DFT results

1. unsupported (001) nanosheet comprising 6 cationic layers of orthorhombic Pca21-ZrO2, polar axis c, 1×2 cell, with 2 × (OH⁻ added on the positive face and H⁺ added on the negative face), doped with 2 Gd for Zr and 1 O vacancy per 53 Å² cell, dopants in the outermost cation layer at the polarization's positive face: LDA on r2SCAN+rVV10 geometries (remark: not checked against measurements; includes a lasting rearrangement of the host) solution energy (taking up bixbyite Gd2O3 and giving off monoclinic ZrO2) -0.324 eV per Gd
2. isolated slab with 6 metal-atom layers built from bulk P21/c Hf0.5Zr0.5O2 in the (001) orientation, Hf and Zr in alternate planes, 2×1 cell, bare, doped with 2 Gd for Hf and 1 O vacancy per 53 Å² cell, dopants in the outermost cation layer at the face with the lower vacuum level before doping: one-shot HSE06 on r2SCAN+rVV10 orbitals and geometries (remark: not checked against measurements) solution energy (taking up bixbyite Gd2O3 and giving off monoclinic HfO2) -0.170 eV per Gd
3. freestanding HfO2 membrane with (101) faces and 6 cation layers, derived from the tetragonal P42/nmc polymorph, indexed on a 3.6 × 3.6 × 5.2 Å cell, with 2 H2O taken up on each face, doped with 2 Gd for Hf and 1 O vacancy per 45 Å² cell, dopants in the second cation layer at the face with the lower vacuum level before doping: PBEsol on r2SCAN+rVV10 geometries (remark: not checked against measurements) solution energy (taking up bixbyite Gd2O3 and giving off monoclinic HfO2) -0.433 eV per Gd